[r2SCAN] LuMnNiGe2 (I-4m2) (remark: doubtful): highest Γ-point phonon frequency of the simulation cell = 303.4 1/cm, alloy formation enthalpy from the I4/mmm parent compounds LuMn2Ge2 and LuNi2Ge2 = -7.685 meV per atom
[PBEsol] Al3PAsSb (P3m1, trigonal), under biaxial strain of +2.4% in the (11-20) plane: E_strain = 11.72 meV per atom, average in-plane normal stress (+ tensile, − compressive) = 3.222 GPa